Simulation summary

## a Si vacancy near the interface of Si4O5N2 on Si(001), 5.1 Å into the Si from interface 1, at a site bonded to 4 Si
HISS results
remark: one site in one model; a nearby site is lower; a lower state of another sort isn't counted; the same calculation in HSE06 missed its lab check
effective correlation energy U_eff at charge state -1: 0.20 eV

## the aqueous oxidation of the Al-P bond of AlCl2(H2O)-PH2 (a cluster model of AlP) by H2O2, 3 further explicit waters, etchant at 1 mol/L, multistep oxidation
PBE0-D3(BJ)/SMD//B3LYP-D4 results
remark: this method missed its lab check; the change with temperature is unreliable; the metal has fewer neighbors than in many solids, so may react far more easily than its film; the metal may hold too few waters; ωB97M-V's barriers on metals are below measured ones
log10 k (Eyring, per bond, k in s⁻¹, 80 °C, 1 M etchant): 2.5

## gaseous WSF2, name: difluorosulfidotungsten
G0W0@ωB97X-D3(BJ)//ωB97X-D3(BJ) results
remark: not checked against measurements
ionization energy of occupied level 7, counted from the highest, degenerate levels grouped: 17.3 eV
ionization energy of occupied level 8, counted from the highest, degenerate levels grouped: 17.9 eV
ionization energy of occupied level 9, counted from the highest, degenerate levels grouped: 21.4 eV
ionization energy of occupied level 10, counted from the highest, degenerate levels grouped: 37.0 eV

## cubic SrTiO3 (Pm-3m) with Cl on 1.23% of the O sites (6.2×10²⁰ cm⁻³), periodic array of neutral dopants, at the undoped r2SCAN lattice, no spin-orbit coupling
LAK on r2SCAN geometries results
remark: not checked against measurements; forms that distort the whole host were lower
energy of the lowest VBM-derived level in the doped crystal relative to the undoped VBM: -0.053 eV
spectral weight of the lowest sublevel of the split valence band edge: 64 %
change in energy with doping of the next-to-lowest level arising from valence band edge splitting: -0.001 eV
second-lowest-sublevel spectral weight of the split valence band edge Ev: 33 %